First-principles data

According to r2SCAN+rVV10//rev-vdW-DF2, dissociation of adsorbed O2 into 2 adsorbed O on Ru(0001) precovered with 1.3 hexafluoroacetylacetonate per nm² (1.59 nm² cell, hfac: hexafluoroacetylacetonate) (remark: the same calculation in rev-vdW-DF2 missed its lab check on clean surfaces' barriers; any barrier to entering the layer is left out; no saddle was found on the path) has a maximum energy along the proposed reaction path, relative to the gas-phase reactant of -2.17 eV.
At the rev-vdW-DF2 level, the reaction AlHF2* → AlHF* + F* on Ir(111) (remark: this method missed its lab check; no saddle was found on the path; the top lies below the separated reactants or products) shows a maximum energy along the proposed reaction path, relative to the gas-phase reactant of -1.50 eV.
According to RPBE//rev-vdW-DF2, the reaction TiCpCl3* → TiCl3* + (Cp)* on Al-terminated γ-TiAl(110) precovered with 3.7 CH3CH(CH2)CH3 per nm² (1.37 nm² cell) (remark: the surface itself rearranges; the layer rearranges into a higher form than its reference, and a lower one may exist; may include a further rebuilding of the surface; no saddle, and the path may rise further) has a maximum energy along the proposed reaction path, relative to the gas-phase reactant of 4.03 eV.
According to rev-vdW-DF2, Al(C2H5)3* → Al(C2H5)2* + C2H5* on Al-terminated RuAl(100) with 1.9 PF3 nm⁻² preadsorbed (1.07 nm² cell) (remark: this method missed its lab check on clean surfaces' barriers; no saddle, and the path may rise further) has a maximum energy along the proposed reaction path, relative to the gas-phase reactant of -1.36 eV.
According to RPBE//rev-vdW-DF2, *O3 → *O2 + *O over Ni(111) (remark: it probably has a faster way to split; no saddle, as the path falls straight to the products; further bonds break past the saddle) has a maximum energy along the proposed reaction path, relative to the gas-phase reactant of -1.99 eV.